First-principles data

DD-PBE0 on HSE06 geometries run on hexagonal La2O3, pair made of a H interstitial and an O self-interstitial (H_i–O_i), charge 0, spin 1/2, about Cs symmetry, nucleus: La with 7 O at 2.32 to 2.68 Å, 2.32 Å from the atom with the most spin (remark: this charge is never the stable one; the isotropic part lacks core polarization) finished: isotropic ¹³⁹La hyperfine coupling a = 167 MHz, axial ¹³⁹La hyperfine coupling b (A∥ = a + 2b) = 20.8 MHz